DFT results

We ran r2SCAN meta-GGA on Na₄Ni₅Pd intermetallic (space group Cm) (remark: doubtful) and found that its formation energy is 0.3 eV atom⁻¹.